First-principles data

hydroxylated monoclinic HfO2(-111), with 2.3 terminal OH, 2.3 bridging OH and 2.3 H2O per nm², C atom (in C2H6Ga; bonded to 3 H and Ga; one of 2 alike) of the adsorbed product of the step O-H* + GaMe3 → O-GaMe2* + CH4, coverage 0.76 per nm²
functional: r2SCAN+rVV10
remark: the product may have lower forms
r(C-H): 1.09 Å
r(C-Ga): 1.96 Å
z − z(top heavy atom of the adsorbate-free surface): 2.3 Å